First-principles data

Formula & Case & Theory & Smallest bond length between N of the adsorbate and Mo of the surface [Å] & N-H bond length of the adsorbed species [Å] \\
\hline
adsorbed NH$_{3}$ on Mo(321) with preadsorbed F at 7.2 atoms/nm² & 1.11 nm² cell & rev-vdW-DF2 & 2.32 & 1.03 \\